Calculated properties

crystal, space group, system, theory, remark, result, measured
γ''-FeN, -, "(110) facet, 10.3 Å film", r2SCAN, doubtful: this method may have relaxed the cell to another structure than the given one, WF 4.90 eV, -
HfTiN2F2, Pm, "H substituting for F (next to 2 Hf and 1 Ti), 1 in 8", PBE, -, theoretical maximum bandgap in the neighbourhood of the Fermi energy 1.960 eV; theoretical highest occupied to lowest unoccupied eigenvalue gap 1.960 eV, -
NbSnS4, No. 10, "freestanding sheet, 4 layers", r2SCAN+D3(BJ), -, cleaving energy 0.38 J/m2, -
Ti2WGe6, No. 21, "(001) facet, 13.4 Å film", PBEsol, -, electronic DOS in a window of about ±0.2 eV centered on the Fermi energy 0.634 states/eV per atom, -
La3Ni2B2N3, No. 139, "(100) facet, 7.4 Å film", PBE, doubtful: it includes the strain energy of another functional's geometry, surface energy σ 1.41 J/m2, -
BeSnP2, I-42d, "(110) surface, 9.5 Å film", r2SCAN+D3(BJ), -, theoretical band gap 0.73 eV, -
Al6PAs2Sb3, No. 6, -, TPSS, doubtful: it includes the strain energy of another functional's geometry, ΔEf -0.30 eV atom⁻¹, -
CaZn3O4, No. 38, "(010) facet, 3.9 Å film", rigid-ion Morse (force field), "doubtful: the cells may differ in a second way, such as a distortion that only some of them made, so their differences needn't come from the stated change", surface energy σ 2.67 J/m2, -
LiAgAu2I8, No. 2, "Ag_Au^0 defect (site 1 of 2), 24-atom cell", PBE+D3(BJ), -, mean radial shift ⟨Δr⟩ of the defect's first neighbours (negative if inward) 0.047 Å; maximum displacement of a host atom from its unrelaxed position 0.096 Å, -
TaWMo, No. 107, -, r2SCAN+rVV10, -, volume per atom 16.3 Å³/atom, -
Ru3Rh4, No. 12, "(100) facet, 13.4 Å film", PBE, -, WF 4.71 eV, -
TiPdSi2, Pmn21, "(100) surface, 5.9 Å film", PBE, -, electronic DOS in a window of about ±0.2 eV centered on the Fermi energy 0.661 states/eV per atom, -
Ta2TiVB4, No. 10, -, PBEsol, -, electronic DOS in a window of about ±0.4 eV centered on the Fermi energy 0.266 states/eV per atom, -
MoSTe, No. 164, "N_S defect, under -0.8% of biaxial strain in the (0001) plane (on the ordered crystal's own axes), 1 in 8", PBE+D3(BJ), -, a-axis lattice constant 3.292 Å; lattice constant c 12.95 Å; average nearest-neighbor distance at the 3-coordinate dopant site 1.994 Å; volumetric strain based on volume per atom -0.304 %, -
MgZnS2, R3m, "(11-20) surface, 5.8 Å film", PBE, -, CBM depth below vacuum 3.22 eV, -
Cd5ZnSSe5, No. 6, "V_Se^0 defect (site 4 of 5), 24-atom cell", PBE, -, theoretical maximum bandgap in the neighbourhood of the Fermi energy 0.801 eV; theoretical highest occupied to lowest unoccupied eigenvalue gap 0.801 eV, -
ScInGa2O6, R3, "Cd substituting for In, 1 in 4", PBE, -, net spin magnetic moment per cell 1 μB; maximum site-projected spin moment 0.096 μB, -
LiSbS3, No. 161, "V_S^0 defect, 30-atom cell", r2SCAN, -, theoretical maximum bandgap in the neighbourhood of the Fermi energy 0.372 eV; theoretical highest occupied to lowest unoccupied eigenvalue gap 0.372 eV, -
Cs2MoTlF6, No. 225, "(110) facet, 10.1 Å film", r2SCAN, -, average nearest-neighbor distance ⟨dNN⟩ 2.298 Å; height difference between the highest and lowest nuclei in the film 9.041 Å; minimum distance between any two atoms 2.024 Å, -
trigonal Te, P3121, "(10-11) surface, 16.0 Å film", PBE, -, WF 4.41 eV, Te (P3121): work function = 4.73 eV (thermal work function)
CaRuO3, Pnma, "(100) surface, 5.5 Å film", r2SCAN, -, surface energy σ 1.39 J/m2, -
ScInGaAlS6, No. 146, "Zn_Ga defect, 1 in 4", PBE, -, a-axis lattice constant 6.348 Å; lattice constant c 17.32 Å; average nearest-neighbor distance at the 6-coordinate dopant site 2.521 Å; volumetric strain based on volume per atom 0.126 %, -
B1 NbC, -, "C_i^0 defect, 32-atom cell", PBEsol, -, electronic DOS in a window of about ±0.4 eV centered on the Fermi energy 0.349 states/eV per atom, -
CoAgCu2, No. 187, -, EAM (force field), -, stiffness matrix element C44 26.37 GPa; Poisson's ratio (Voigt–Reuss–Hill average) 0.382; isotropic aggregate VP 4.208 km/s; polycrystalline transverse sound velocity 1.837 km/s; elastic-constant Debye temperature TD 260.5 K, -
HfTiN2, No. 123, "V_Ti^0 defect, under +2% of biaxial strain in the (001) plane, 32-atom cell", PBE, -, electronic DOS in a window of about ±0.4 eV centered on the Fermi energy 0.397 states/eV per atom, -
Li4Mg2SiSn, No. 35, "V_Si^0 defect, 32-atom cell", PBEsol, -, mean radial shift ⟨Δr⟩ of the defect's first neighbours (negative if inward) 0.030 Å; maximum displacement of a host atom from its unrelaxed position 0.204 Å, -
ZrSSe, No. 8, "freestanding sheet, 1 layer", rVV10, -, CBM depth below vacuum 5.29 eV, -
AlVO4, No. 119, "(100) facet, 3.7 Å film", PBE, -, CBM depth below vacuum 5.00 eV, -
Ga8Se7S, No. 156, -, LDA, -, theoretical maximum bandgap in the neighbourhood of the Fermi energy 0.659 eV; theoretical highest occupied to lowest unoccupied eigenvalue gap 0.659 eV, -
CrN, No. 187, -, PBE, -, electronic DOS in a window of about ±0.2 eV centered on the Fermi energy 0.672 states/eV per atom; avg. Fermi velocity vF 3.447 10⁵ m/s, -
rock-salt ScC, No. 225, "(001) facet, 4.6 Å film", BLYP, doubtful: it includes the strain energy of another functional's geometry, surface energy σ 1.10 J/m2, -
scacchite (MnCl2), No. 166, -, HSEsol, not the ground state, maximum site-projected spin moment 4.554 μB, -